Calculated properties

crystal & space group & case & method & S at carrier concentration 1e+18 cm⁻³ and T = 600 K [μV/K] & S at carrier concentration 1e+19 cm⁻³ and T = 600 K [μV/K] & S at carrier concentration 1e+20 cm⁻³ and T = 600 K [μV/K] & S at carrier concentration 1e+21 cm⁻³ and T = 600 K [μV/K] \\
\hline
AgCuIn$_{2}$S$_{4}$ & I$\bar{4}$ & holes in the valence band & HSE06+SOC & 702 & 504 & 308 & 131 \\